Q: What does r²SCAN on HSE06 geometries give for an interstitial Co atom in baddeleyite-type HfO2 (charge +3, spin 1, about Ci symmetry, nucleus: O with 4 Hf at 2.15 to 2.27 Å, 2.58 Å from the atom with the most spin, mean of 2 alike) (remark: the sign means little, as η is near 1)?
A: The quadrupole coupling eQVzz/h of ¹⁷O is 1.50 MHz.

Q: What does HSE06 on r²SCAN geometries give for a Zn atom (bonded to 4 O at 1.92 to 2.24 Å) in amorphous oxide with a metal composition of In:Ga:Zn = 2:3:1 (undefected host, quenched structure no. 2) (remark: such values missed their lab check; a learned potential made the glass)?
A: The quadrupole coupling C_Q of ⁶⁷Zn is 29.3 MHz.